Calculated properties

Formula; Case; Method; Remark; Electric quadrupole coupling constant C_Q of the O-17 nucleus [MHz]
a-InGaZnO4; "O atom (bonded to 2 In and 1 Ga; 3.02 Å from the defect) at interstitial H (charge -1; as a hydroxyl; nearest metals Ga at 2.4 Å, In at 2.6 Å, Ga at 2.7 Å, Zn at 2.8 Å and In at 3.3 Å)"; HSE06 on r²SCAN geometries; "such values missed their lab check; a learned potential made the glass; it may ionize in a larger cell; metals trap two of the electrons, and in HSE06 such forms are almost never as stable as charge +1"; 6.29